First-principles data

With DFT-PBE, we obtain for an ultrathin sheet of VS2 (lattice fixed to that of SnS2) a net moment of 0.3 μB/atom.

Calculations on Zn4VN4 (P-43m, No. 215) (pressure: 5 GPa) with DFT-PBEsol yield a net moment of 0.1 μB/atom.

Calculations on Fe3Ni8Si5 (Pm-3m, No. 221) with DFT-PBE yield a net moment of 0.5 μB/atom.

Calculations on YFe2 (Fd-3m) with DFT-PBEsol yield a net moment of 1.0 μB/atom. In experiments on YFe2 (Fd-3m), the saturation moment per atom is 0.967 μB (cubic, magnetization).

With DFT (r2SCAN), we obtain for LiVOF2 (C2/c, No. 15) a net moment of 0.0 μB/atom.

Calculations on VMoSe2Te2 (P3m1, No. 156) (lattice fixed to that of WMoSe2Te2) with vdW-DF-cx yield a net moment of 0.1 μB/atom.

Calculations on CoRu (P3m1, No. 156) with DFT (LDA) (remark: doubtful) yield a net moment of 0.3 μB/atom.

Calculations on β-FeB (Pnma) with DFT-PBE yield a net moment of 0.6 μB/atom. Experimentally, it has a saturation moment per atom of 0.56 μB (extrapolated to 0 K).

Calculations on MnCoPdNi (Pmm2, No. 25) with DFT-PBE yield a net moment of 1.6 μB/atom.

Calculations on MgMnSe2 (Cm) with DFT-PBE yield a net moment of 1.2 μB/atom.

With DFT-PBE, we obtain for FeCo3Pd2 (P3m1, No. 156) a net moment of 1.4 μB/atom.

With DFT-PBEsol, we obtain for BaMn2As2 (I4/mmm, No. 139) (+1% equibiaxial strain in (001)) a net moment of 0.0 μB/atom.

Calculations on Zn2MnSi (Fm-3m, No. 225) (pressure: 12 GPa) with DFT (LDA) yield a net moment of 0.6 μB/atom.

Calculations on VSnSe4 (P2/m, No. 10) (+2.4% [001] uniaxial strain) with DFT (LDA) yield a net moment of 0.1 μB/atom.

Calculations on Ca3Ti2VO9 (Cmcm, No. 63) with PBE+U yield a net moment of 0.1 μB/atom.

With DFT-PBEsol, we obtain for Fe2Ni2O (Cmmm, No. 65) (+1.5% strain along the [001] axis, no transverse cell relaxation) a net moment of 1.5 μB/atom.